First-principles data

We ran HSE on trigonal S3 Sr1 Y2 (space group P-3m1) (P-3m1 ordered phase, 17% dissimilar pairs) (remark: doubtful: it includes the strain energy of another functional's geometry) and found that its energy per atom referenced to the P-3m1-ordered phase with 33% unlike pairs is 3.836 meV atom⁻¹.
We ran TPSS on trigonal Al3 As2 Sb1 (space group P-3m1) (P-3m1 ordered phase, 17% dissimilar pairs) (remark: doubtful: it includes the strain energy of another functional's geometry) and found that its energy per atom referenced to the P-3m1-ordered phase with 33% unlike pairs is 7.019 meV atom⁻¹.
We ran RPA@r2SCAN on Ba2PbS3 (space group P-3m1) (P3m1 order with 33% unlike pairs) and found that its energy per atom referenced to the P-3m1-ordered phase with 33% unlike pairs is -0.058 meV atom⁻¹.
When trigonal Se1 Sn3 Te2 (space group P-3m1) (P3m1 ordered phase, 17% dissimilar pairs) is calculated with PET-OMat-S (machine-learned potential), the energy per atom referenced to the P-3m1-ordered phase with 33% unlike pairs is 0.708 meV atom⁻¹.
We ran HSE on Fr2KI3 (space group P-3m1) (P3m1 order with 33% unlike pairs) and found that its energy per atom referenced to the P-3m1-ordered phase with 33% unlike pairs is 0.469 meV atom⁻¹.